Calculated properties

Na2AuBi (Cmcm) by r2SCAN+rVV10 => theoretical density 7.26 g/cm³, ΔE vs. competing phases -18 meV per atom, atomisation energy per atom 2.56 eV atom⁻¹